First-principles data

PtCuBe4 in F-43m, interstitial H; MS2; change of the cell's net moment with one H atom added 0.00 μB
Y$_{2}$NiSi in Amm2, orthorhombic, interstitial H atom ($\mathrm{H_{i}}$); DFT (r2SCAN); change of the cell's net moment with one H atom added 0.00 μB
PtCuBe$_{2}$ in Fm$\bar{3}$m, cubic, interstitial H atom ($\mathrm{H_{i}}$); DFT (r2SCAN); change of the cell's net moment with one H atom added 0.00 μB
KAu4In6 in P-6m2, interstitial H; DFT (r2SCAN); change of the cell's net moment with one H atom added 0.00 μB
CrB (chromium monoboride) in Pnma, orthorhombic, interstitial H atom ($\mathrm{H_{i}}$); DFT (r2SCAN); change of the cell's net moment with one H atom added 0.28 μB
Ru$_{3}$Ir$_{2}$ZnSi$_{4}$ in C2/m, monoclinic, interstitial H atom ($\mathrm{H_{i}}$); DFT (r2SCAN); change of the cell's net moment with one H atom added 0.00 μB
LiCa$_{6}$Cu$_{22}$ in Fm$\bar{3}$m, cubic, interstitial H atom ($\mathrm{H_{i}}$); DFT (r2SCAN); change of the cell's net moment with one H atom added 0.00 μB
CaY$_{4}$Sb$_{4}$Te in I4/mmm, tetragonal, interstitial H atom ($\mathrm{H_{i}}$); DFT (r2SCAN); change of the cell's net moment with one H atom added 0.00 μB
L12 Fe$_{3}$Ga in Pm$\bar{3}$m, cubic, interstitial H atom ($\mathrm{H_{i}}$); DFT (r2SCAN); change of the cell's net moment with one H atom added 0.01 μB; net moment lost on adding one H atom -0.01 μB
Pt4Ga3Ge4 in R-3m, interstitial H; DFT (r2SCAN); change of the cell's net moment with one H atom added 0.00 μB
Ni$_{6}$PtGe in Fm$\bar{3}$m, cubic, interstitial H atom ($\mathrm{H_{i}}$); DFT (r2SCAN); change of the cell's net moment with one H atom added -1.19 μB; net moment lost on adding one H atom 1.19 μB
ScMg3 in I-43m, interstitial H; BEEF-vdW; change of the cell's net moment with one H atom added 0.00 μB
LaCu$_{13}$ in Fm$\bar{3}$c, cubic, interstitial H atom ($\mathrm{H_{i}}$); DFT (r2SCAN); change of the cell's net moment with one H atom added 0.00 μB
cubic Lu4SbAs3 in No. 221, H at an interstitial site (H_i); r2SCAN+rVV10; change of the cell's net moment with one H atom added 0.00 μB
Ca$_{6}$MgCu$_{22}$ in Fm$\bar{3}$m, cubic, interstitial H atom ($\mathrm{H_{i}}$); DFT (r2SCAN); change of the cell's net moment with one H atom added 0.00 μB
Y$_{6}$Mg$_{23}$ in Fm$\bar{3}$m, cubic, interstitial H atom ($\mathrm{H_{i}}$); BEEF-vdW; change of the cell's net moment with one H atom added 0.00 μB